Calculated properties

Crystal  Symmetry  Functional  Wavelength of the dip in R(λ) [nm]  R at the reflectance dip [%]
scandium iron silver carbide Sc₂FeAgC  P4/mmm, tetragonal  r²SCAN  420  37